Within r2SCAN+rVV10, rhombohedral Na1 Te2 Y1 (space group R-3m) is found to have a Vzz(Na) of -0.043 ×10²¹ V/m², a Na quadrupolar asymmetry parameter ηQ of 0.00, an absolute value of eQV_zz/h at the sodium nucleus of 0.108 MHz, a highest-frequency Na NQR line of 0.054 MHz, a Vzz(Y) of -0.21 ×10²¹ V/m² and an Y quadrupolar asymmetry parameter ηQ of 0.00.
monoclinic C2 Co1 Cs2 O6 (space group C2/m) was studied in hybrid DFT (HSE06), where its calculated band gap equals 4.56 eV.
Within DFT (r2SCAN), ThIr2Zn2 (space group P4/mmm) is found to have an atomic volume of 18.4 A^3/atom.
Y3ScNi8 (space group R3m) was studied in DFT (r2SCAN), where its atomic volume equals 14.6 A^3/atom.
HfNiIr (space group Cmcm) was studied in DFT (r2SCAN), where its unscreened plasma frequency equals 4.36 eV, its square root of the mean-square Fermi velocity equals 4.40 ×10⁵ m/s, its ρλ equals 12.2 ×10⁻¹⁶ Ω m², its lowest plasma frequency ωp equals 4.25 eV, its ωp,max equals 4.54 eV and its ρλ product along the best axis equals 11.6 ×10⁻¹⁶ Ω m².
tetragonal Mn3 Pd12 V1 (space group P4/mmm) was studied in DFT (r2SCAN), where its V 3d orbital occupancy per atom equals 3.7, its band center ε_3d − EF of occupied V states equals -2.04 eV, its Mn 3d orbital occupancy per atom equals 5.4, its band center ε_3d − EF of occupied Mn states equals -2.90 eV, its Pd 4d orbital occupancy per atom equals 9.3 and its band center ε_4d − EF of occupied Pd states equals -2.80 eV.
CaLa2Pd2 (space group P4/mbm) was studied in DFT (r2SCAN), where its average Bader volume per Ca atom equals 17.5 Å³, its average Bader volume per La atom equals 26.2 Å³ and its average Bader volume per Pd atom equals 31.4 Å³.
orthorhombic Hf1 In3 Ni1 Rh2 Zr2 (space group Amm2) was studied in DFT (r2SCAN), where its Hf 5d orbital occupancy per atom equals 2.9, its band center ε_5d − EF of occupied Hf states equals -2.40 eV, its Zr 4d orbital occupancy per atom equals 2.9, its band center ε_4d − EF of occupied Zr states equals -2.23 eV, its Ni 3d orbital occupancy per atom equals 8.9 and its band center ε_3d − EF of occupied Ni states equals -1.75 eV.